The V_Ca⁰ defect in CuCaP (P6₃/mmc) (24-atom cell, from the pure elements) was studied in DFT-LDA (remark: doubtful: it includes the strain energy of another functional's geometry), where its formation energy equals 3.88 eV.
Within MACE-MPA-0+D3(BJ) (machine-learned potential), the V_Sn⁰ defect in ordered Sn₁.₅Ge₁.₅N₄ (R3̄m) (28-atom cell, from the pure elements) is found to have a formation energy of 5.96 eV.